the reaction SiH3CH3* → CH3* + SiH3* on Si-terminated PtSi(011) (axes b < a < c) precovered with 17.7 Pt per nm², 1.58 nm² cell by r2SCAN+rVV10//rev-vdW-DF2 (remark: the same calculation in rev-vdW-DF2 missed its lab check on clean surfaces' barriers; an adsorbed state may be short-lived; it may split as it lands; only an estimate, as no saddle converged) -> E$_{TS}$ − E$_{IS}$, with the adsorbed reactant as initial state 0.50 eV
the aqueous cleavage of the Si-N bond of Si(NHSiH3)F2-NHSiH3 (a cluster model of silicon nitride) by F⁻ with NH4⁺, 3 further explicit waters, etchant at 1 mol/L, its parts already together, a second alternative to the lowest path found, associative path by LC-ωPBE-D3(BJ)/SMD//B3LYP-D4 (remark: this method missed its lab check; ωB97M-V's Si-N barriers are far below those from measured etch rates) -> Gibbs free energy barrier at 25 °C (largest rise from the reactants or any preceding minimum) 54.0 kJ mol⁻¹
transition state of oxygen in-diffusion at the (111) surface of rhodium, the weakest-bound atom of a 14.2 O atoms/nm² adlayer (8 per cell), others kept on the surface, between its most stable site within 2.15 Å below the surface and that 2.15–4.3 Å deep by rev-vdW-DF2 -> largest atomic displacement in the host lattice caused by all the cell's oxygen atoms together 1.03 Å, host deformation energy E$_{def}$ (per cell, all O atoms combined) 4.40 eV
single Co adatom on the Cu_0.75Sn_0.25 top layer of Cu(111) by transition-state theory on RPBE with r2SCAN+rVV10's prefactor (remark: not checked against measurements; the added element's arrangement is assumed) -> jump rate per path along the easiest diffusion direction at 25 °C 390000 s⁻¹, jump rate per path along the easiest diffusion direction at 100 °C 9.3e+06 s⁻¹, jump rate per path along the easiest diffusion direction at 250 °C 3.5e+08 s⁻¹, jump rate per path along the easiest diffusion direction at 400 °C 2.6e+09 s⁻¹